Calculated properties

Task: estimate the r2SCAN result for N substituting for O (next to 2 Nb and 1 V) in VNbO4 (space group P2/c) (1 in 16).
Answer: total spin moment per cell 7 μ_B and largest local magnetic moment (spin contribution) 1.580 μ_B

Task: estimate the LDA result for a (110)-oriented surface of Ti2VSn (space group P4/mmm, no. 123) (t_film = 11.7 Å).
Answer: work function 4.8 eV

Q: What does PBEsol give for Sc4GaC2Bi (space group P-6m2, no. 187) (remark: without LO-TO splitting)?
A: The highest phonon wavenumber at q = 0 (without LO–TO splitting) is 539 cm-1.

Q: What does PBEsol give for a neutral Ta vacancy (VTa) (next to 8 Rh and 4 Ta) in Ta3IrRh2 (space group P4/mmm, no. 123) (pure-element reservoirs, 24-atom supercell)?
A: The ΔEf is 2.3 eV.

Task: estimate the HSE06 result for a Se-on-P substitution (SeP) (site 3 of 6) in In3Ga4P6As (space group Imm2, no. 44) (on 1 of 12 sublattice sites).
Answer: calculated maximum bandgap in the neighbourhood of the Fermi energy 1.278 eV and calculated energy separation between the highest filled and lowest empty states 0.000 eV

Task: estimate the r2SCAN result for a (110)-oriented surface of HfAu2Zn (space group Fm-3m, no. 225) (t_film = 6.9 Å).
Answer: density of states within about 0.2 eV of the Fermi energy 0.581 states/eV per atom

Task: estimate the BEEF-vdW result for BaMgCuAs2 (space group I-4m2, no. 119).
Answer: density of states within about 0.4 eV of the Fermi energy 0.484 states/eV per atom

Q: What does r2SCAN+rVV10 give for neutral He at an interstitial site (He(i)) in Ru5Rh7 (space group P2/m, no. 10) (supercell of 24 atoms)?
A: The density of states within about 0.4 eV of the Fermi energy is 0.976 states/eV per atom.

Q: What does WC give for a (10-10)-oriented surface of MgSc2Pd3 (space group P-3m1, no. 164) (t_film = 7.9 Å)?
A: The work function is 3.2 eV.

Q: What does r2SCAN give for neutral H at an interstitial site (H(i)) in rock-salt CeO (supercell of 32 atoms)?
A: The max. displacement of host atoms is 0.118 angstrom.

Q: What does PBEsol give for CoCuSnBi (space group P3m1, no. 156)?
A: The elastic stiffness c13 is 74.66 GPa, the elastic stiffness c33 is 162.3 GPa, the elastic stiffness c44 is 58.03 GPa, the Poisson's ratio from the Hill-averaged bulk and shear moduli is 0.308, the polycrystalline P-wave velocity is 4.009 km s⁻¹ and the transverse elastic wave velocity in the polycrystal is 2.113 km s⁻¹.

Q: What does HSE06 give for a (001)-oriented surface of In2Se (space group C2/m, no. 12) (t_film = 12.2 Å) (remark: doubtful: it includes the strain energy of another functional's geometry)?
A: The specific surface energy is 0.2 J/m².